First-principles data

defect spinel Zn2Ti3O8, Zn 2p3/2 level | HSE06 hybrid DFT | BE relative to the VBM: 1015.82 eV
trigonal yttrium oxyfluoride, O 1s level | HSE06 hybrid DFT | BE relative to the VBM: 525.89 eV
In4As3P (P-43m, No. 215), In 3d level, reference: indium, in space group 139 | r2SCAN meta-GGA | BE relative to the VBM: 443.90 eV | core-level shift (CLS): 0.00 eV | core-level shift excluding final-state screening: -0.53 eV | screening correction to the initial-state core-level shift: 0.53 eV
Y3ScO6 (R-3), O 1s core level | HSE06 hybrid DFT | BE relative to the VBM: 525.96 eV
WMoS4 (Amm2), W 4f7/2 core level | HSE06 hybrid DFT | BE relative to the VBM: 32.02 eV
HfZrO4 (HZO) (P2_1, No. 4), Zr 3d5/2 level | HSE06 hybrid DFT | BE relative to the VBM: 178.13 eV
PbICl (lead chloride iodide) (Pnma, No. 62), Cl 2p level, reference: BiOCl, in space group 129 | r2SCAN meta-GGA | BE relative to the VBM: 196.09 eV | core-level shift (CLS): 0.59 eV | core-level shift excluding final-state screening: 0.78 eV | screening correction to the initial-state core-level shift: -0.19 eV
Sr4Hf3O10 (I4/mmm, No. 139), O 1s level | HSE06 hybrid DFT | BE relative to the VBM: 526.42 eV
gamma-C2S, Si 2p3/2 level | HSE06 hybrid DFT | BE relative to the VBM: 97.98 eV
alpha-Bi2O2(SeO3), Bi 4f level, reference: bismuth, in space group 166 | r2SCAN meta-GGA | BE relative to the VBM: 157.16 eV | core-level shift (CLS): 0.16 eV | core-level shift excluding final-state screening: -1.18 eV | screening correction to the initial-state core-level shift: 1.34 eV
ordered inverse spinel magnesium orthotitanate, Mg 2p3/2 level | HSE06 hybrid DFT | BE relative to the VBM: 46.44 eV
Ga7BN8 (Cm, No. 8), Ga 2p3/2 level | HSE06 hybrid DFT | BE relative to the VBM: 1112.43 eV
SrCu2O3 (Cmmm, No. 65), Sr 3d level, reference: strontium, in space group 225 | r2SCAN meta-GGA | BE relative to the VBM: 131.86 eV | core-level shift (CLS): -2.34 eV | core-level shift excluding final-state screening: -3.73 eV | screening correction to the initial-state core-level shift: 1.39 eV
SrLaAsSe (R3m), Sr 3d core level, reference: strontium, in space group 225 | r2SCAN meta-GGA | BE relative to the VBM: 132.69 eV | core-level shift (CLS): -1.51 eV | core-level shift excluding final-state screening: -2.40 eV | screening correction to the initial-state core-level shift: 0.89 eV
Ba2WO5 (Pnma), O 1s core level, reference: IrO2, in space group 136 | r2SCAN meta-GGA | BE relative to the VBM: 527.89 eV | core-level shift (CLS): -2.11 eV | core-level shift excluding final-state screening: -3.42 eV | screening correction to the initial-state core-level shift: 1.31 eV
brownmillerite Sr2In2O5 (Ima2), Sr 3d5/2 core level | HSE06 hybrid DFT | BE relative to the VBM: 130.45 eV